{"formula": "(112̄0)-oriented IrMn₂N surface", "sg": "P6̄m2", "case": "11.9 Å film", "xc": "r2SCAN", "remark": "doubtful: the cells may be in different spin or electronic states, so their differences needn't come from the stated change", "mean nearest-neighbour (NN) spacing [Å]": 2.128, "vertical distance between the film's topmost and bottommost nuclei [Å]": 11.38, "minimum interatomic distance [Å]": 1.968}
{"formula": "(101)-oriented Ni₂PdTi₃ surface", "sg": "P4/mmm", "case": "10.8 Å film", "xc": "r2SCAN", "mean nearest-neighbour (NN) spacing [Å]": 2.507, "vertical distance between the film's topmost and bottommost nuclei [Å]": 10.03, "minimum interatomic distance [Å]": 2.412}
{"formula": "AgTi", "case": "(101) thin film, about 14 Å thick, with Cd for the outermost Ag", "xc": "PBEsol", "mean nearest-neighbour (NN) spacing [Å]": 2.799, "vertical distance between the top and bottom atoms [Å]": 12.97, "minimum distance d_min from a substitution site to any atom in the rest of the slab [Å]": 2.880}
{"formula": "PtTa2S2Se4", "sg": "C2/m", "case": "sheet, 1 layer", "xc": "r2SCAN+D3(BJ)", "mean nearest-neighbour (NN) spacing [Å]": 2.457, "vertical distance between the top and bottom atoms [Å]": 3.511, "length of lattice vector a [Å]": 3.345, "unit-cell parameter b [Å]": 18.79}
{"formula": "(101̄0)-oriented CuZr₆As₂ surface", "sg": "P6̄2m", "case": "6.4 Å film", "xc": "r2SCAN", "mean nearest-neighbour (NN) spacing [Å]": 2.717, "vertical distance between the film's topmost and bottommost nuclei [Å]": 4.768, "minimum interatomic distance [Å]": 2.642}
{"formula": "(100)-oriented Cd₅Se₄Te surface", "sg": "I4̄", "case": "9.7 Å film", "xc": "HSE06", "mean nearest-neighbour (NN) spacing [Å]": 2.551, "vertical distance between the film's topmost and bottommost nuclei [Å]": 9.327, "minimum interatomic distance [Å]": 2.441}
{"formula": "Sr3SiO", "sg": "Pnma", "case": "(100) surface, 14.1 Å film", "xc": "HSE06", "mean nearest-neighbour (NN) spacing [Å]": 2.639, "vertical distance between the film's topmost and bottommost nuclei [Å]": 13.25, "minimum interatomic distance [Å]": 2.438}
{"formula": "(111)-oriented antifluorite dipotassium polonide surface", "case": "19.1 Å film", "xc": "HSE06", "mean nearest-neighbour (NN) spacing [Å]": 3.612, "vertical distance between the film's topmost and bottommost nuclei [Å]": 16.75, "minimum interatomic distance [Å]": 3.590}